| compound | system | functional | remark | result |
|---|---|---|---|---|
| Al(CH3)Cl2 on Al/Co-terminated CoAl(110) with 13.2 preadsorbed Al atoms/nm² | cell cross-section 0.91 nm^2 | rev-vdW-DF2 | a bond is so stretched that an adsorbate may be little more than its pieces | ΔWF on adsorption -0.27 eV; upper end of the adsorbate's harmonic vibrational spectrum 3019 1/cm |
| SiHCl3 adsorption complex on clean Ti(0001) | molecular adsorbate, areal density 0.84 nm⁻² | r2SCAN+rVV10 | the slab's magnetism is unchecked; the slab's magnetism is probably much exaggerated; at best metastable, as a reacted form is lower in r2SCAN+rVV10 | adsorbate-induced work-function shift, Δφ -0.77 eV; size of the Hirshfeld-partitioned spin moment on the adsorbed species 0.42 μB |
| Ta(CH3)2(NH2)Cl2 adsorbed on the N-terminated (10-11) surface of ε-TaN | - | rev-vdW-DF2 | a bond is so stretched that an adsorbate may be little more than its pieces; some starts fell apart, so it may be short-lived | Δφ on adsorption at 1.12 nm² per adsorbate 0.40 eV |
| Al(iPr-amd) adsorbed on Al-terminated NiAl(100) | iPr-amd: N,N'-diisopropylacetamidinate | rev-vdW-DF2 | - | Δφ on adsorption at 1.49 nm² per adsorbate -0.79 eV; upper end of the adsorbate's harmonic vibrational spectrum 3060 1/cm |